| Crystal | Case | Functional | Wiberg bond order from In to the ligand's sulfuryl O | Wiberg bond order between In and coordinated water |
|---|---|---|---|---|
| aqueous [In(SO₄)₂(H₂O)₄]⁻ ion | octahedral, singlet, ligand bound by 2 sulfuryl O; ligand, in any protonation state: sulfate | ωB97M-V/SMD//B3LYP-D4 with no outer waters | 0.42 | 0.31 |